Compound	Symmetry	Method	Volume [Å3/atom]
trigonal Sn4CuAuPd2	P-3m1	r2SCAN	20